FeNbRu$_{2}$ (1 1 0) surface (space group P4/mmm, no. 123), 4.4 Å film
functional: LDA (VWN)
remark: doubtful: it includes the strain energy of another functional's geometry
surface energy: 2.51 J/m²

Sc3Ag2Ga4 (space group C2/m), (001) surface, 7.3 Å film
functional: HISS
remark: doubtful: it includes the strain energy of another functional's geometry
surface energy: 1.21 J/m²